First-principles data

| Crystal | Symmetry | Case | Method | Remark | Result |
|---|---|---|---|---|---|
| bare WC(0001), ending in W | - | ordered monolayer of the phosphonic acid C4H11O3P (R-PO(OH)2 → RPO3H* + ½ H2, R = butyl) | r2SCAN+rVV10 on rev-vdW-DF2 geometries | not checked against measurements; a small difference, which magnifies errors | reaction energy per additional molecule as coverage goes from 3.42 to 3.90 nm⁻² (negative if favourable) -4.2 eV; reaction energy per additional molecule as coverage goes from 3.90 to 4.55 nm⁻² (negative if favourable) -4.4 eV |
| activated complex in the gas-phase protolytic reaction between ReF6 and N2H4 that yields Re(NH2NH)F5 and HF | - | on the doublet surface | ωB97X-D3(BJ) | - | d(H–F) of the forming bond 1.24 angstrom; Mayer bond index for the forming H-F bond 0.39 |
| dissociation of adsorbed CH3CH(CH3)OH into adsorbed CH3CH(CH3)O and H on the Si/Ti-terminated Ti5Si3(0001) surface | - | - | optB88-vdW//rev-vdW-DF2 | not checked against measurements; the program warned about an electronic state | surface reaction energy ΔE, each adsorbate in its own cell -2.97 eV |
| amorphous Ga-Zn-O with Ga:Zn = 1:1 | - | O atom (bonded to 1 Ga and 2 Zn; 3.97 Å from the defect) at interstitial H (charge +1; as a hydroxyl; nearest metals Zn at 2.4 Å, Zn at 2.5 Å, Zn at 2.5 Å, Ga at 3.0 Å and Zn at 3.0 Å) | DFT (r2SCAN) | not checked against measurements; a learned potential made the glass; without the cell's charged background, about 0.2 eV higher per unit of positive charge; with the core hole its sign may differ | initial-state O 1s core-level binding energy shift relative to the O average in the defect-free film -0.33 eV; initial-state oxygen 1s core-electron binding energy minus that of the same atom without the defect 0.07 eV |
| a-CaMgSi2O6 | - | one H2 molecule, at one cell's bottleneck, in a ring of 2 Mg, 3 Si and 5 O atoms, centred 2.01 Å from the nearest atom of the undisturbed glass, closest contact H to O 2.16 Å | PBE0-D3(BJ) on r2SCAN+rVV10 geometries | not checked against measurements; a learned potential made the glass; one of the path's saddles is unconfirmed, so the barrier may be too low | ETS − E_gas for permeation (TS: highest point of the easiest path through the glass, gas: free-gas reference state) 0.72 eV; migration energy Em (deepest site to the peak of the lowest-barrier path across the glass) 0.83 eV |
| amorphous Ga-Zn-O with Ga:Zn = 2:1 | - | Ga atom (bonded to 5 O; 3.89 Å from the defect) at an O vacancy with one H 2.0 Å away (charge -1; as H on metal; the missing O was bonded to 2 Ga and 2 Zn; the metals nearest to the vacant site are Ga at 1.5 Å, Zn at 1.6 Å, Ga at 2.0 Å, Zn at 2.7 Å and Zn at 2.8 Å) | DFT (r2SCAN) | not checked against measurements; a learned potential made the glass; metals trap two of the electrons; without the cell's charged background, about 0.2 eV higher per unit of positive charge; with the core hole its sign may differ | initial-state Ga 1s core-level binding energy shift relative to the Ga average in the defect-free film 0.01 eV; initial-state gallium 1s core-electron binding energy minus that of the same atom without the defect 0.24 eV |
| diamond (C) | - | substitutional Be adjacent to substitutional Si, most stable geometry for each charge state | DFT (r2SCAN) | the pair may not be bound | (−/2−) charge transition level above the VBM 3.93 eV; pressure derivative of the (-1/-2) level position above the valence-band maximum 8 meV/GPa; pressure coefficient of the depth of the (-1/-2) charge transition level below the conduction band edge -3 meV/GPa |
| bare Ir(111) slab | - | C atom (in C4H10AlO; bonded to H, O and 2 C) of the adsorbed product of the step AlMe2(OiPr) → AlMe(OiPr)* + Me*, adsorbate coverage of 0.98 per nm² | RPBE ΔSCF on r2SCAN+rVV10 geometries | not checked against measurements; the product may have lower forms | core-level C 1s binding-energy shift (relative to C bonded to H, O and 2 C in gaseous AlMe2(OiPr), after adding the adsorbate-free surface's work function) -0.78 eV |
| zirconium carbide (ZrC) | Fm-3m, cubic | Sn atom occupying a Zr lattice site | DFT (r2SCAN) | - | Sn Bader charge 1.62 e; Sn site moment, m(Sn) 0 Bohr magnetons; defect relaxation volume 0.8 Å^3; shortest Sn-C interatomic distance 2.39 angstrom |
| InMe3 adsorbed on InP(100)-(2×2), ending in P dimers with one H each | - | coverage 0.72 per nm², reacted: split into InC2H6 (on P) and CH3 (on P), 1 In-C bond opened | RPBE-D3//r2SCAN+rVV10 | not checked against measurements; other products may be lower | energy change on reactive adsorption of the gas-phase molecule (negative if exothermic) -1.95 eV |
| interfacial Ti at coincident Cu(111)/Mo(110) | - | substituting on the most compressed Cu site, solute coverage 1 atom/1.11 nm², coincidence of 10:8 surface cells, twist angle 5.3°, in-plane strain in Mo of 0.3% and -1.7% | DFT (r2SCAN) | not checked against measurements; an idealized interface, with no sites tried inside the Mo | segregation energy from substitutional solution in bulk copper (negative when the solute is bound) -0.10 eV |
| Mo(110)-(2×1) with 0.5 ML of O in threefold hollow sites | - | C atom (in C12H30HfN3; bonded to 2 H, N and C; one of 6 alike) of reacted Hf(NEt2)4 (split into C12H30HfN3 (on O) and C4H10N (on Mo)), adsorbate coverage of 0.55 per nm² | PBEsol ΔSCF on r2SCAN+rVV10 geometries | not checked against measurements; other products may be lower | core-level C 1s binding-energy shift (relative to C bonded to 2 H, N and C in gaseous Hf(NEt2)4, a mean over 8 such atoms, after adding the adsorbate-free surface's work function) -0.04 eV |
| bare Re(0001) | - | ordered monolayer of the thiol C8H18S (R-SH → RS* + ½ H2, R = octyl), 4.36 molecules per nm², 2 per cell | rev-vdW-DF2 | this kind of calculation missed its lab check; such changes were mostly too negative | coating-induced work function change -1.91 eV |
| alpha-quartz GeO2 | P3_121, trigonal | Al atom occupying a Ge lattice site, charge 0, spin 1/2, about C1 symmetry, nucleus: O with 1 Al at 1.72 Å and 1 Ge at 1.72 Å, 2.68 Å from the atom with the most spin | r2SCAN on HSE06 geometries | HSE06, which gave the structure, may spread the hole too far | eQV_zz/h at the ¹⁷O nucleus -4.77 MHz; spin-up minus spin-down electron count in the atom's Voronoi cell 0.179 electrons |
| reaction SiH3N(CH3)2* → N(CH3)2* + SiH3* on Si-terminated MnP-type RhSi(011) (axes b < a < c) precovered with 3.8 PF3 per nm² | - | lateral cell area: 1.58 nm² | optB88-vdW//rev-vdW-DF2 | the same calculation in rev-vdW-DF2 missed its lab check on clean surfaces' barriers; the barrier may be far too high, as the path may not begin at the reactant's lowest pose; only an estimate, as no saddle converged | Ea,app (from the gas-phase reactant) -0.49 eV; ETS(covered) − ETS(clean), both relative to the gas phase 0.58 eV |
| Se-doped GaAlAs2 (P-4m2, 1.4×10²¹ cm⁻³, 6.25% of As sites substituted) | - | ordered alloy, neutral dopants in a periodic supercell, undoped r2SCAN lattice parameters, without SOC | LAK on r2SCAN geometries | not checked against measurements | ΔEC on doping, lowest sublevel of the split edge -0.175 eV; CB-edge spectral weight in the lowest split level 48 %; energy of the second-lowest split conduction-band-edge level in the doped crystal relative to the undoped edge -0.062 eV; spectral weight (split conduction band edge, 2nd-lowest level) 50 % |
| gaseous CoBr(CO) | - | name: bromo(carbonyl)cobalt | binary-encounter-Bethe (BEB) theory on G0W0 levels//ωB97X-D3(BJ) | not checked against measurements | Maxwellian-averaged ionization rate coefficient at an electron temperature of 2 eV 4.1e-16 m³/s; Maxwellian-averaged ionization rate coefficient at an electron temperature of 3 eV 2.9e-15 m³/s; Maxwellian-averaged ionization rate coefficient at an electron temperature of 5 eV 1.6e-14 m³/s; Maxwellian-averaged ionization rate coefficient at an electron temperature of 10 eV 7.6e-14 m³/s |
| reaction Ru(chd)(CO)3* → Ru(cyclo[CH2CHCHCHCHCH])(CO)3* + H* on Al-terminated RuAl(100) precovered with 16.1 H per nm² | - | 1.61 nm² cell, chd: 1,3-cyclohexadiene | RPBE//rev-vdW-DF2 | it binds differently on the clean surface | ETS(covered) − ETS(clean), both relative to the gas phase 0.11 eV |
| bare Ru(0001) | - | band of the Ru-O stretch of O bonded to Mo and Ru (mixed with the Mo-Cl stretch of Cl bonded to Mo; the higher in wavenumber of 2 such; one mode per cell) at the reacting site before the step MoO2Cl* → MoO2* + Cl* (earlier: MoO2Cl2 dissociates at its bond to Cl), 1.0 nm² cell | r2SCAN+rVV10 | such values missed their lab check in r2SCAN+rVV10 | wave number (harmonic) 433 cm⁻¹ |
| oxygen vacancy (V_O) in the vicinity of the SiO2/Si(110) interface | - | 0.1 Å into the Si from interface 1, total charge 0, reaction: Si-Si + H2 → Si-H + H-Si | hybrid DFT (HSE06) | one path at one site in one model; not checked against measurements | forward reaction barrier 2.21 eV; reverse reaction barrier 2.48 eV; ΔE_rxn -0.27 eV |
| hafnium zirconium oxide (HfZrO4) | Pc, monoclinic | Al atom occupying a Zr lattice site adjacent to an Y atom occupying a Zr lattice site, polar orthorhombic phase, Hf and Zr in alternate (001) planes, charge -1, spin 1/2, about C1 symmetry, nucleus: Hf with 7 O at 2.06 to 2.32 Å, 3.58 Å from the atom with the most spin | PBEsol on HSE06 geometries | this charge is never the stable one; the isotropic part lacks core polarization | isotropic component of the ¹⁷⁷Hf hyperfine tensor -5.60 MHz; ¹⁷⁷Hf anisotropic hyperfine parameter b (A∥ = a + 2b) 0.36 MHz |
| hexagonal La2O3 | P-3m1, trigonal | Hf atom occupying a La lattice site adjacent to a Hf atom occupying a La lattice site, charge +1, spin 1/2, about C1 symmetry, nucleus: Hf with 6 O at 2.10 to 2.15 Å, part of the defect, 3.96 Å from the atom with the most spin | hybrid DFT (HSE06) | this charge is never the stable one; the isotropic part lacks core polarization | isotropic component of the ¹⁷⁷Hf hyperfine tensor 17.8 MHz; ¹⁷⁷Hf anisotropic hyperfine parameter b (A∥ = a + 2b) 0.51 MHz |
| amorphous In-Ga-Zn oxide (In:Ga:Zn = 3:2:1) | - | O atom (bonded to 2 In and 1 Ga; 3.67 Å from the defect) at interstitial H (charge -1; as H on metal; nearest metals In at 1.8 Å, Ga at 2.0 Å, Zn at 2.0 Å, Ga at 2.8 Å and Ga at 3.1 Å) | DFT (r2SCAN) | not checked against measurements; a learned potential made the glass; usually not the lowest form at this charge; without the cell's charged background, about 0.2 eV higher per unit of positive charge; with the core hole its sign may differ | initial-state O 1s core-level binding energy shift relative to the O average in the defect-free film 0.12 eV; initial-state oxygen 1s core-electron binding energy minus that of the same atom without the defect 0.24 eV |
| hydrogenated amorphous carbon (a-C:H) with 36% H (modelled as C96H54) | - | reaction C=C + HBr → C(Br)-CH of one molecule with one C=C bond, at one 1.34 Å bond picked as typical, with the attacked C bonded to 1 H and 2 C, and the double bond's other C to 3 C at angles of 114° and 123° to the bond, with the molecule beside it, before it reacts | r2SCAN+rVV10 | the glass is a bond-switching model; other bonds change too; the molecule is no longer intact at the start | Bader charge on the attacked C atom 0.01 e; Bader charge, other C of the double bond -0.02 e; Bader charge on the Br atom of the molecule -0.62 e; net atomic charge of the transferred H from Bader analysis 0.12 e |
| vapor-phase conversion of Al(CH3)2Cl to Al(CH3CH(CH3)O)(CH3)Cl by protonolysis with CH3CH(CH3)OH (byproduct CH4) | - | - | transition-state theory with Eckart tunneling on ωB97M-V//ωB97X-D3(BJ) | this method missed its lab check on rates; overstated, as the saddle lies below the reactants | log10 k at 100 °C (high-pressure limit, k in cm³ molecule⁻¹ s⁻¹) -12.5; log10 k at 200 °C (high-pressure limit, k in cm³ molecule⁻¹ s⁻¹) -13.2; log10 k at 300 °C (high-pressure limit, k in cm³ molecule⁻¹ s⁻¹) -13.6; log10 k at 400 °C (high-pressure limit, k in cm³ molecule⁻¹ s⁻¹) -13.8 |
| hydroxylated (001) face of monoclinic-phase ZrO2 bearing 7.5 bridging OH groups per square nanometer | - | Si atom (in C3H9Si; bonded to 3 C, and to O of the surface) of the adsorbed product of the step O-H* + SiMe3(NMe2) → O-SiMe3* + HNMe2, adsorbate coverage of 0.93 per nm² | HSE06 ΔSCF on r2SCAN+rVV10 geometries | not checked against measurements; the product may have lower forms | Si 2p3/2 CLS (reference: Si bonded to N and 3 C in SiMe3(NMe2) vapor) -0.33 eV |
| reaction HfCpCl3* → HfCl3* + (Cp)* on Si-terminated HfSi(210) (axes b < c < a) | - | - | rev-vdW-DF2 | this method missed its lab check; DFT didn't follow the whole path | activation energy (Ea) relative to the adsorbed reactant state 0.75 eV; Ea,app (from the gas-phase reactant) -1.63 eV |
| amorphous SiO2 with 4.1 Si-CH3 per nm² | - | etch step (*O)2Si(CH3)2 + HF(g) + NH3(g) → (*O)2SiF(CH3) + CH4(g) + NH3(g) (HF replacing CH3, with NH3 as the proton's relay), at the Si that starts bonded to O at 1.64, O at 1.65, C at 1.84 and C at 1.85 Å, whose 1.84 Å bond breaks, 1.45 nm² cell | transition-state theory on RPBE//r2SCAN+rVV10 | r2SCAN+rVV10 missed its lab check on barriers; a higher saddle may lie on the way; may include the release of crowding strain; one patch of a glass that a learned potential made; one site of one small amorphous model | log10(k/s⁻¹) for barrier crossing from the adsorbed state at 25 °C -15.6; log10(k/s⁻¹) for barrier crossing from the adsorbed state at 250 °C -4.0; log10(k/s⁻¹) for barrier crossing from the adsorbed state at 600 °C 2.1 |
| In-Ga-Zn oxide (amorphous, 2:1:3 metal atomic ratio) | - | O atom (neighbours In at 2.05 Å (which has 5 O), Zn at 2.16 Å (5 O), In at 2.28 Å (6 O), In at 2.29 Å (6 O)), undefected host, quenched structure no. 6 | r2SCAN ΔSCF | not checked against measurements; a learned potential made the glass | ΔEB(O 1s) with respect to the pristine-film O average -0.57 eV |
| a-ZnSnO3 | - | reaction Zn-O + NH3 → Zn-NH2 + H-O of one molecule with one Zn-O bond, at one 1.92 Å bond of the attacked ZnO4 unit, selected for low transition-state energy, the leaving O bound to 2 Zn and 1 Sn at 123° and 125° from the bond | transition-state theory on r2SCAN+rVV10 | not checked against measurements; a learned potential made the glass; other bonds change too; the search is unsure in glasses with a metal; includes the molecule's move from another atom, where it may react more easily; rough, as the saddle's unstable mode wasn't resolved; the attacked bond doesn't fully break; no tunnelling or back reaction | base-10 logarithm of the unimolecular rate constant in s⁻¹ for reaction of the pre-reactive complex at 400 °C 7.9; base-10 logarithm of the unimolecular rate constant in s⁻¹ for reaction of the pre-reactive complex at 900 °C 10.2 |
| clean β-Ga2O3(010) surface | - | top Ga atom (originally bonded to 3 O) carrying 3 Cl and 2 PEt3 (the surface has 3 H on its O atoms), A = 1.37 nm² per surface cell | r2SCAN+rVV10 | a state may be metastable; crowded by its periodic images; the surface is metastable, as it has a lower form | Bader partial charge on the gallium atom 1.41 e; sum of the Bader charges of the ligands -1.21 e; outward relaxation of the Ga atom 2.55 angstrom; shortest Ga–surface bond length 1.94 angstrom; number of bonds still linking the Ga atom to the surface 1 |
| gas-phase protolysis Rh(EtCp)(chd) + HBr → Rh(chd)Br + EtCpH | - | EtCpH: 1-ethylcyclopentadiene, chd: 1,3-cyclohexadiene | transition-state theory with Eckart tunneling on ωB97M-V//ωB97X-D3(BJ) | this method missed its lab check on rates | log10 k at 100 °C (high-pressure limit, k in cm³ molecule⁻¹ s⁻¹) -23.2; log10 k at 200 °C (high-pressure limit, k in cm³ molecule⁻¹ s⁻¹) -21.2; log10 k at 300 °C (high-pressure limit, k in cm³ molecule⁻¹ s⁻¹) -19.9; log10 k at 400 °C (high-pressure limit, k in cm³ molecule⁻¹ s⁻¹) -19.0 |